Simulation summary

Crystal	Space group	Theory	Remark	ΔE_f [eV/atom]
MnPtCoNi5	P4/mmm	DFT (PBEsol)	-	-0.04
MgAsSe3	R-3	r2SCAN+D3(BJ)	-	-0.62
LiNaK2SSe	Pmm2	vdW-DF-C09	-	-1.32
Pt2Sc	I4/mmm	r2SCAN+D3(BJ)+SOC	-	-0.94
NiRh2Zr	P4/mmm	AM05	-	-0.61
BiTe2	P-1	PET-OMat-S (machine-learned potential)	doubtful: it includes the strain energy of another functional's geometry	-0.13
Y3AuAl3Si2	P-62m	r2SCAN+SOC	-	-0.78
Al2NiPtTi2	P-6m2	DFT (r2SCAN)	-	-0.73